First-principles data

InGa2Sb3 [I-4m2] / PET-OMat-S (machine-learned potential) (remark: without LO-TO splitting) / top optical phonon: 200 cm-1